Simulation summary

Within PBE, a neutral vacant lithium site (VLi) (2-fold site) in tetragonal Li₆O₂ClBr (P4/mmm) (periodic cell with 30 atoms) is found to have a mean outward shift of the defect site's first shell of neighbours of 0.119 Å and a largest shift of a host atom of 0.125 Å.
A neutral Mg-on-Ti antisite in inverse spinel Mg2TiO4 (Imma) (28-atom cell) was studied in PBE, where its mean outward shift of the defect site's first shell of neighbours equals 0.093 Å and its largest shift of a host atom equals 0.118 Å.
A neutral vacant aluminum site (VAl) (site 2 of 2) in orthorhombic Sc₂In₃Al₃N₈ (Cmm2) (periodic cell with 32 atoms) was studied in PBE, where its mean outward shift of the defect site's first shell of neighbours equals 0.481 Å and its largest shift of a host atom equals 0.534 Å.
A neutral aluminum-on-scandium antisite (AlSc) in rhombohedral ordered Sc₀.₅Al₀.₅N (R3̄m) (periodic cell with 28 atoms) was studied in PBE, where its mean outward shift of the defect site's first shell of neighbours equals -0.084 Å and its largest shift of a host atom equals 0.087 Å.
Within r²SCAN, a neutral iridium-on-nickel antisite (IrNi) (site 3 of 3) in monoclinic Ti₄IrNi₃Si₄ (Pm) (periodic cell with 24 atoms) is found to have a mean outward shift of the defect site's first shell of neighbours of 0.026 Å and a largest shift of a host atom of 0.086 Å.
A neutral vacant silicon site (VSi) (site 1 of 3) in trigonal ordered Sn₀.₅Si₀.₅C (P3m1) (periodic cell with 36 atoms) was studied in PBEsol, where its mean outward shift of the defect site's first shell of neighbours equals 0.294 Å and its largest shift of a host atom equals 0.415 Å.
Within PBE, a neutral N vacancy in CrN (I4/mmm) (32-atom cell) is found to have a mean outward shift of the defect site's first shell of neighbours of 0.007 Å and a largest shift of a host atom of 0.018 Å.
Within PBEsol, a neutral Ca vacancy in CaMgO4 (P21/c) (24-atom cell) is found to have a mean outward shift of the defect site's first shell of neighbours of 0.307 Å and a largest shift of a host atom of 0.426 Å.